[r2SCAN ΔSCF on r2SCAN+rVV10 geometries] bare RuAl (110) substrate, surface Ru atom (bonded to 6 Al and 4 Ru, and to Cl and Al of the adsorbate; 0.1 Å above the adsorbate-free surface's top heavy atom; one of 2 alike) beside intact adsorbed AlMeCl2, coverage 1.00 per nm² (remark: its lab check passed, but had no case like this; at best metastable, as a reacted form is lower): core-level Ru 3d5/2 binding-energy shift (relative to the substrate's own line) = 0.14 eV, initial-state part of the Ru 3d5/2 shift (relative to the substrate's own line) = 0.21 eV, final-state (screening) part of the Ru 3d5/2 shift (relative to the substrate's own line) = -0.07 eV